| Compound | Case | Theory | Remark | Result |
|---|---|---|---|---|
| bare TiN(100) | reaction Ru(tmm)(CO)3 → Ru(tmm)(CO)2* + CO* (Ru(tmm)(CO)3 = tricarbonyl(trimethylenemethane)ruthenium) at a full inhibitor layer of dichlorodimethylsilane (bound by SiMe2Cl2 → SiC2H6Cl* + Cl*; 1.7 per nm²), less one molecule per cell,, 1.78 nm² cell | optB88-vdW//r2SCAN+rVV10 | not checked against measurements; from a constrained structure, not a true saddle; its electronic state is in doubt | activation barrier (from the adsorbed state) 0.99 eV |
| clean Cu(110) surface | bis(ethylcyclopentadienyl)ruthenium adsorbed on a full inhibitor layer of (dimethylamino)trimethylsilane (bound by SiMe3(NMe2) → SiC5H14N* + ½ H2; 1.9 per nm²), 1.08 nm² of surface per supercell | transition-state theory on rev-vdW-DF2//r2SCAN+rVV10 | not checked against measurements; with estimated vibrations | Arrhenius activation energy of molecular desorption (250 °C) 0.58 eV; log10 of the rate constant of molecular desorption in s⁻¹ (150 °C) 11.3; log10 of the rate constant of molecular desorption in s⁻¹ (250 °C) 12.6 |
| clean Pt(111) surface | reaction [C5H4N]* + MoO2Cl2 → Cl* + [C5H4N]MoO2Cl* at a full inhibitor layer of pyridine (bound by pyridine → C5H4N* + ½ H2; 4.2 per nm²), 1.67 nm² supercell, gas pressure 10 Pa | transition-state theory on r2SCAN+rVV10 | not checked against measurements; an unconfirmed saddle; the adsorbed precursor is ionized, so this holds only at about one per cell; with estimated vibrations | log10 of the prefactor of the reaction from the adsorbed state in s⁻¹ (400 °C) 12.3; log10 of the rate constant of the reaction from the adsorbed state in s⁻¹ (400 °C) -0.3 |
| Cu2O(100) surface bearing 5.6 bridging OH groups per nm², representing the native oxide of copper | reaction O-[C4H12NSi]* + HfCl4 → O-HfCl3* + [C4H12NSi]Cl at a full inhibitor layer of bis(dimethylamino)dimethylsilane (bound by SiMe2(NMe2)2 + H* → SiC4H12N* + C2H7N; 1.4 per nm²), less one molecule per cell,, 1.43 nm² of surface per supercell | rev-vdW-DF2//r2SCAN+rVV10 | not checked against measurements | transition-state energy (relative to the separated reactants) 0.48 eV; activation barrier (from the adsorbed state) 1.92 eV; reaction energy (from the separated reactants to the adsorbed products) -0.63 eV; reaction energy (from the separated reactants to the separated products) -0.22 eV |
| clean Ru(0001) surface | reaction C8H10N* + H2 → PhNMe2 + H* at a full inhibitor layer of N,N-dimethylaniline (bound by PhNMe2 → C8H10N* + ½ H2; 1.9 per nm²), 1.57 nm² supercell, gas pressure 10 Pa | transition-state theory on rev-vdW-DF2//r2SCAN+rVV10 | r2SCAN+rVV10 missed its lab check on layers' densities and losses | Arrhenius activation energy of desorption of the gaseous product (250 °C) 2.07 eV; log10 of the rate constant of desorption of the gaseous product in s⁻¹ (250 °C) 0.3 |
| amorphous SiO2 surface bearing 4.1 OH groups per nm² | reaction [C8H17O3P]H* + Ru(EtCp)2 → [C8H17O3P]Ru(EtCp)* + EtCpH (Ru(EtCp)2 = bis(ethylcyclopentadienyl)ruthenium) at a full inhibitor layer of octylphosphonic acid (bound by OctPO3H2 + OH* → PC8H18O3* + H2O; 4.1 per nm²), less one molecule per cell,, 1.45 nm² of surface per supercell | HSE06-D3(BJ)//r2SCAN+rVV10 | not checked against measurements; one patch of a glass that a learned potential made; the reference layer relaxed to a lower form; the slab has a lower form | reaction energy (from the separated reactants to the adsorbed products) 2.06 eV |
| clean Co(0001) surface | reaction HfCpCl3 → Hf(C5H5)Cl2* + Cl* (HfCpCl3 = trichloro(cyclopentadienyl)hafnium), 0.84 nm² of surface per supercell | optB88-vdW//r2SCAN+rVV10 | r2SCAN+rVV10 missed its lab check on barriers | activation barrier (from the adsorbed state) 0.00 eV; transition-state energy (relative to the separated reactants) -1.71 eV |
| amorphous HfO2 surface bearing 6.7 OH groups per nm² | reaction O-H* + HfCpCl3 → O-Hf(C5H5)Cl2* + HCl (HfCpCl3 = trichloro(cyclopentadienyl)hafnium) at a full inhibitor layer of acetylacetone (enol) (bound by Hacac + OH* → C5H7O2* + H2O; 3.3 per nm²), 1.19 nm² of surface per supercell | r2SCAN+rVV10 | not checked against measurements; a surface atom is drawn up, over an unknown barrier; an unconfirmed saddle; one patch of a glass that a learned potential made | transition-state energy (relative to the separated reactants) 1.66 eV; shift of the transition-state energy by the inhibitor (inhibited less uninhibited surface, each at its best site) 2.87 eV |